Calculated properties

Crystal  Symmetry  System  Functional  Remark  Result
Y/Ta co-substituted Pca2₁ ZrO2 (Y on 3.12% of cation sites, Ta on 3.12% of cation sites)  -  mechanically free, single SQS configuration Zr30YTaO64, uniform polarization flip, spacer layers turn polar and polar layers turn into spacers  HSE06 on r2SCAN+rVV10 geometries  not checked against measurements; the band's highest image may be no saddle; may be too low, as this method's own top may lie elsewhere; another path to the same state is lower  switching barrier 36.6 meV per formula unit
gaseous SiF2  -  name: silicon difluoride  ωB97M-V//ωB97X-D3(BJ)  not checked against measurements  vertical electron affinity 0.05 eV; anion vertical detachment energy 0.34 eV
Sn(iPr)(NMe2)3 adsorbed on bare Cu(111)  -  coverage 0.67 per nm², reacted: split into SnC7H19N2 (on Cu) and C2H6N (on Cu), 1 Sn-N bond opened  vdW-DF2  the same calculation in r2SCAN+rVV10 missed its lab check; other products may be lower  reactive adsorption energy from the gas (negative if exothermic) -1.49 eV
disilicon dinitride oxide  Cmc21, No. 36  vacancy on the N sublattice neighboring an O-on-N antisite, most favourable atomic arrangement for each defect charge  HSE06  not checked against measurements  change in formation energy at a hydrostatic volume change of -1.5% (charge 0) -36 meV; change in formation energy at a hydrostatic volume change of +1.5% (charge 0) 23 meV; change in formation energy at -2% biaxial strain in the (001) plane (charge 0) 201 meV; change in formation energy at +2% biaxial strain in the (001) plane (charge 0) -330 meV; change in formation energy at -1% strain under uniaxial stress along [100] (charge 0) 11 meV; change in formation energy at +1% strain under uniaxial stress along [100] (charge 0) -22 meV
tetragonal P42/nmc phase of HfO2 with 3.12% of the O sublattice left vacant without charge compensation  -  lattice-matched to the (001) plane of the polar phase at 0% biaxial strain, in its own lowest-energy orientation, Hf32O62 supercell  PBEsol  the same calculation in r2SCAN+rVV10 missed its lab check; the tetragonal cell is distorted, and is tetragonal only on average; functionals disagree widely  mean static permittivity (at fixed strain) 23.0; static permittivity normal to the film (at fixed strain, with its fourfold axis in the film's plane) 24.8; lowest principal static permittivity (at fixed strain) 20.1; middle principal static permittivity (at fixed strain) 23.1; highest principal static permittivity (at fixed strain) 25.7
gaseous PtI4  -  -  ωB97M(2)//PBE0-D3(BJ)  the program warned about an electronic state; a species has a lower, rearranged form  energy of the triplet relative to the singlet 3.9 kJ/mol
clean (0001) facet of Ru  -  reaction RuO4 → RuO3* + O* at a full inhibitor layer of C6H6 (bound by C6H6 → C6H6*; 2.5 per nm²), 1.57 nm² surface unit cell, gas-phase pressure of 10 Pa  transition-state theory on r2SCAN+rVV10  not checked against measurements; an upper limit; includes a rearrangement of the surface; the inhibitors move aside, over an unknown barrier; with estimated vibrations  log10 of the net rate per site in s⁻¹, ignoring competing reactions (150 °C) 4.3; log10 of the net rate per site in s⁻¹, ignoring competing reactions (250 °C) 4.3; log10 of the net rate per site in s⁻¹, ignoring competing reactions (350 °C) 4.2
a-InZnO (In:Zn = 1:3)  -  O atom (of those within 4 Å) whose 1s level changes most at an O vacancy (charge 0)  r2SCAN with a full core hole  such values missed their lab check; a learned potential made the glass; most sites may ionize in a larger cell; some sites aren't minima in HSE06; some sites include a lasting rearrangement of the glass  scatter (1σ) of the shift of the centroid of the O K-edge absorption (over 16 sites) 0.13 eV; shift of the centroid of the O K-edge absorption (relative to the same atom without the defect, mean over the 3 sites where it's bonded to 3 In and 1 Zn) -0.04 eV; shift of the centroid of the O K-edge absorption (relative to the same atom without the defect, mean over the 8 sites where it's bonded to 1 In and 3 Zn) -0.03 eV; shift of the centroid of the O K-edge absorption (relative to the same atom without the defect, mean over the 3 sites where it's bonded to 4 Zn) -0.03 eV
single NH3 molecule on a free-standing h-BN monolayer with a pore formed by removing one six-membered ring and passivating each of the 6 edge atoms with one H  -  physisorbed  r2SCAN+rVV10  the molecule can also react with the sheet  longest N-H bond length in the molecule 1.017 Å; largest displacement of an atom of the sheet 0.35 Å; net spin moment 0.00 μB
amorphous HfO2 network  -  reaction Hf-O + HBr → Hf-Br + H-O of one molecule with one Hf-O bond, before the molecule approaches to attack Hf with 7 O neighbours, at one 1.92 Å bond chosen for a low-lying transition state, the departing O joined to 2 Hf at 113° to the bond  r2SCAN+rVV10  a learned potential made the glass  Bader charge of the attacked Hf 2.59 e; Bader charge of the leaving O -1.23 e
regular Al-O bond near the interface of Al2O3 on As-terminated In0.5Ga0.5As(001)  -  1.0 Å into the amorphous Al2O3 from interface 1, the upper As-terminated (001) face of In0.5Ga0.5As against Al2O3, total charge 0, reaction: Al-O + HF → Al-F + H-O  r2SCAN+rVV10  one path at one site in one model; the bonds that change differ from those named; not checked against measurements  forward barrier 1.09 eV; reverse barrier 0.83 eV; reaction energy (final less initial state) 0.26 eV
dehydrated a-SiO2 (strained, exposed Si sites, 1.4 free OH nm⁻²)  -  surface O atom (bonded to 2 Si, and to Zr of the adsorbate; 1.4 Å below the adsorbate-free surface's top heavy atom) beside reacted Zr(NEtMe)4 (split into C9H24N3Zr (on O and Si) and C3H8N (on Si)), coverage = 0.69/nm2  r2SCAN ΔSCF on r2SCAN+rVV10 geometries  its lab check passed, but had no case like this; one small patch, and a learned potential made the glass; the surface is metastable, as it has a lower form; other products may be lower  core-level O 1s binding energy (from the vacuum level of the adsorbate-free surface, calibrated to one measured line) 537.79 eV; core-level O 1s binding-energy shift (relative to the substrate's own line) -0.38 eV; initial-state part of the O 1s shift (relative to the substrate's own line) 0.32 eV; final-state (screening) part of the O 1s shift (relative to the substrate's own line) -0.70 eV
4H-silicon carbide  -  vacancy-assisted diffusion of substitutional B on Si sites, path: the lowest for long-range travel within one plane, charge 0  HSE06  a rival form or path lies close; the supercell may bias an open shell's anisotropy; not checked against measurements  slope of the migration barrier with tensile biaxial strain in the (001) plane -288 meV/%; slope of the migration barrier with tensile strain under uniaxial stress along [100] (minimum over orientations) -249 meV/%; slope of the migration barrier with tensile strain under uniaxial stress along [100] (maximum over orientations) -45 meV/%
BuOH adsorbed on bare β-Mo2N(001)  -  adsorbed without dissociation, 0.69/nm²  rev-vdW-DF2  the surface is metastable, as it has a lower form  shortest bond from adsorbate O to surface Mo 2.27 Å
Cu2O(100) with a bridging OH density of 5.6 nm⁻², as a model of the native oxide on Cu  -  reaction Ru(acac)2(CO)2 → Ru(acac)2(CO)* + CO (Ru(acac)2(CO)2 = bis(acetylacetonato)dicarbonylruthenium), 1.43 nm² surface unit cell, gas-phase pressure of 10 Pa  transition-state theory on HSE06-D3(BJ)//r2SCAN+rVV10  r2SCAN+rVV10 missed its lab check on sticking probabilities; with estimated vibrations  log10 of the net rate per site in s⁻¹, ignoring competing reactions (150 °C) -10.4; log10 of the net rate per site in s⁻¹, ignoring competing reactions (250 °C) -9.1; log10 of the net rate per site in s⁻¹, ignoring competing reactions (350 °C) -8.3; log10 of the net rate per site in s⁻¹, ignoring competing reactions (450 °C) -7.6
low-density amorphous structure of InGaZnO4 at 4.75 grams per cubic centimetre  -  Ga atom (bonded to 5 O; 3.44 Å from the defect) at an O vacancy (charge +2; the missing O was bonded to 1 In, 1 Ga and 2 Zn; nearest metals Zn at 2.0 Å, Ga at 2.1 Å, Zn at 2.1 Å, In at 2.9 Å and Zn at 3.1 Å)  LAK on r2SCAN geometries  such values missed their lab check; a learned potential made the glass  quadrupole coupling C_Q of ⁷¹Ga 18.0 MHz